First-principles data

At the PBEsol level, the band of the antisymmetric N-H stretch of weakly hydrogen-bonded NH2 bonded to Si (7 modes per cell) at the reacting site before the step N-H* + HfCl4 → N-HfCl3* + HCl on NH2-terminated α-cristobalite SiO2(101) (4.9 NH2/nm²) (cell area 1.6 nm²) (remark: one of several forms of this termination) shows a mean length of the stretching bonds of 1.022 Å.
According to PBEsol, the band of the O-H stretch of weakly hydrogen-bonded OH bonded to two Al (the higher in wavenumber of 2 such; 2 modes per cell) at the reacting site after the step O-H* + MoOCl4 → O-MoOCl3* + HCl on hydroxylated α-Al2O3(0001), with 15.3 bridging OH per nm² (1.4 nm² cell) (remark: the product may have lower forms) has a mean length of the stretching bonds of 0.980 Å.
According to PBEsol, the band of the Si-H stretch of SiH bonded to three Si (3 modes per cell) at the reacting site before the step N-H* + HfCl4 → N-HfCl3* + HCl on Si(100)-(2×1), with one NH2 and one H on each dimer, and every NH2 on the same side of the row (1.2 nm² cell) has a mean length of the stretching bonds of 1.512 Å.
At the PBEsol level, the band of the O-H stretch of hydrogen-bonded OH bonded to Ge (one mode per cell) at the reacting site after the step O-H* + Hf(NEtMe)4 → O-Hf(NEtMe)3* + HNEtMe on (OH + H)/Ge(100)-(2×1) with one pair on every dimer and all pairs oriented alike along the row (cell area 1.3 nm²) (remark: the product may have lower forms) shows a mean length of the stretching bonds of 1.011 Å.